DFT results

## one K atom on free-standing monolayer 1T-ZrS2 with one S vacancy in the upper face, where it lands from above, in a periodic sheet of 47 atoms
r2SCAN+rVV10 results
remark: the spin state depends on the k-mesh
E_HOMO vs. vacuum level on the side with the atom: -4.28 eV
lowest unoccupied molecular orbital (LUMO) energy with respect to the vacuum on the atom's side of the sheet: -4.19 eV

## diamond cubic Si, Fe interstitial paired with a H interstitial (Fe_i–H_i), net spin 2 μB at charge +1 and 3 μB at charge 0, in a metastable form at charge 0
HSE06 results
ΔQ in the one-dimensional configuration coordinate diagram (+1/0): 2.63 amu^½ Å
largest atomic displacement between the +1 and 0 charge states: 0.76 Å

## As1 Cu2 [No. 129]
RPBE results
a: 3.8631 Å
cell parameter along the c axis: 5.9968 Å
experimental value: a = 3.788, c = 5.942 Å (Cu2Sb type)

## NH3* on Al/Ni-terminated NiAl(110), 0.94 nm² cell
harmonic free energies on RPBE//rev-vdW-DF2 results
remark: not checked against measurements; rough, and ignores reactions
steady coverage at thermodynamic equilibrium under 10 Pa NH3 at 200 °C: 0.0 per nm²
steady coverage at thermodynamic equilibrium under 10 Pa NH3 at 300 °C: 0.0 per nm²
steady coverage at thermodynamic equilibrium under 10 Pa NH3 at 400 °C: 0.0 per nm²

## gaseous chd, name: 1,3-cyclohexadiene
binary-encounter-Bethe (BEB) theory on Hartree-Fock orbitals with an ωB97M-V threshold results
remark: not checked against measurements
total electron impact ionisation cross-section at 10 eV: 0.408 Å²
total electron impact ionisation cross-section at 12 eV: 0.899 Å²
total electron impact ionisation cross-section at 15 eV: 2.16 Å²
total electron impact ionisation cross-section at 20 eV: 4.98 Å²
total electron impact ionisation cross-section at 30 eV: 9.36 Å²
total electron impact ionisation cross-section at 50 eV: 13.1 Å²

## amorphous 1:1:2 indium-gallium-zinc oxide, Zn atom (bonded to 4 O; 4.00 Å from the defect) at an O vacancy (charge 0; the missing O was bonded to 1 Ga and 3 Zn; nearest metals Ga at 1.4 Å, Zn at 1.7 Å, Zn at 2.0 Å, Zn at 2.2 Å and In at 2.9 Å)
r²SCAN results
remark: not checked against measurements; a learned potential made the glass; with the core hole its sign may differ
initial-state Zn 1s core-level binding energy shift relative to the Zn average in the defect-free film: -0.02 eV
ΔE_B(Zn 1s, initial state) with respect to the same site in the defect-free cell: 0.04 eV

## formation of the CO⁺/Co(SiCl3)⁻ ion pair in electron collisions with free Co(SiCl3)(CO) molecules
r2SCAN-D4//ωB97X-D3(BJ) results
remark: not checked against measurements; a ground state's spin is unsure
minimum energy thermochemically required for the reaction at 0 K: 13.88 eV

## wurtzite GaN alloyed with Y at 16.7% of the cation sites, (0001) film at -1% biaxial strain, one quasi-random Ga40Y8N48 cell, uniform polarization reversal through the layered hexagonal structure
r2SCAN+rVV10 results
remark: not checked against measurements
polarisation switching barrier: 491.4 meV per formula unit
ΔE between final and initial polarization states, E_final − E_initial, with dopants kept on their original sites: 3.9 meV per formula unit